Computed values

Crystal, Symmetry, Theory, Quadrupole coupling size (Cu) [MHz], Highest NQR line (Cu) [MHz], Field gradient Vzz (Hf) [×10²¹ V/m²], Field gradient's asymmetry (Hf), Quadrupole coupling size (Hf) [MHz], Highest NQR line (Hf) [MHz]
HfCu₂BaS₄, I222, r2SCAN, 47.4, 23.7, -8.00, 0.08, 652, 140